Calculated properties

Task: estimate the HSE06 (partly with r²SCAN force constants) + T-matrix and Boltzmann transport result for the P vacancy in cubic AlP ([defect] = 1×10²⁰ cm⁻³, q = +1, ignoring scattering from mobile carriers) (remark: the same calculation in r2SCAN missed its lab check on dopants that give free carriers; the defect's scattering is probably a little low; a lower structure may have been missed; this charge state may not be the stable one; rough, as an atom is too loosely held to be harmonic).
Answer: loss of lattice thermal conductivity (LTC) at 300 K 68 % and excess thermal resistivity at 300 K 20 m K/kW

Task: estimate the r²SCAN + T-matrix and Boltzmann transport result for interstitial Mo in 4H-SiC (P63mc) (4H polytype, neutral, 1e20 defects/cm³, averaged over directions) (remark: this method missed its lab check).
Answer: loss of lattice thermal conductivity (LTC) at 300 K 66 % and excess thermal resistivity at 300 K 4.6 m K/kW

Q: What does PBEsol (partly with r²SCAN force constants) + T-matrix and Boltzmann transport give for the point defect Cr_i in Si (charge state +1, 5 unpaired electrons, free-carrier scattering neglected, defect concentration 1 × 10²⁰ cm⁻³) (remark: the same calculation in r2SCAN missed its lab check on dopants that give free carriers; leaves out scattering by the defect's spin or reorientation)?
A: The loss of lattice thermal conductivity (LTC) at 300 K is 43 % and the excess thermal resistivity at 300 K is 5.7 m K/kW.

Q: What does HSE06 (partly with r²SCAN force constants) + T-matrix and Boltzmann transport give for the point defect K_Al in α-Al2O3 (1E20 defects/cm3 of charge -2, K relaxes away from the ideal site, no phonon scattering by carriers, direction-averaged) (remark: the same calculation in r2SCAN missed its lab check on dopants that give free carriers; the defect's scattering is probably a little low)?
A: The loss of lattice thermal conductivity (LTC) at 300 K is 24 % and the excess thermal resistivity at 300 K is 8.7 m K/kW.

Q: What does PBEsol (partly with r²SCAN force constants) + T-matrix and Boltzmann transport give for interstitial Li in diamond-cubic Ge (Fd-3m) (charge +1, no free-carrier scattering, 1e20 defects/cm³) (remark: the same calculation in r2SCAN missed its lab check on dopants that give free carriers; the host's gap nearly or wholly closes in this functional)?
A: The loss of lattice thermal conductivity (LTC) at 300 K is 9.3 % and the excess thermal resistivity at 300 K is 2.0 m K/kW.

Q: What does HSE06 (partly with r²SCAN force constants) + T-matrix and Boltzmann transport give for a vacancy on O's site in α-Ga2O3 (R-3c) (charge +2, no free-carrier scattering, 1e20 defects/cm³, averaged over directions) (remark: the same calculation in r2SCAN missed its lab check on dopants that give free carriers; the defect's scattering is probably a little low; the change in the bonds probably reaches beyond the atoms calculated; a lower structure may have been missed; this charge state may not be the stable one)?
A: The loss of lattice thermal conductivity (LTC) at 300 K is 14 % and the excess thermal resistivity at 300 K is 12 m K/kW.

Q: What does r²SCAN + T-matrix and Boltzmann transport give for the O vacancy in m-ZrO2 (four-coordinate oxygen site, q = +2, without phonon-carrier scattering, defect density 1 × 10²⁰ cm⁻³, orientational average) (remark: this method missed its lab check on dopants that give free carriers; the defect's scattering is probably a little low; the host's anharmonic force constants fit less well than usual; a lower structure may have been missed; this charge state may not be the stable one)?
A: The loss of lattice thermal conductivity (LTC) at 300 K is 17 % and the excess thermal resistivity at 300 K is 18 m K/kW.

Q: What does PBEsol (partly with r²SCAN force constants) + T-matrix and Boltzmann transport give for the point defect N_O in tetragonal rutile SnO2 (neutral defect, S = 1/2, concentration 1 × 10²⁰ cm⁻³, directionally averaged) (remark: the same calculation in r2SCAN missed its lab check; leaves out scattering by the defect's spin or reorientation)?
A: The loss of lattice thermal conductivity (LTC) at 300 K is 4.3 % and the excess thermal resistivity at 300 K is 1.2 m K/kW.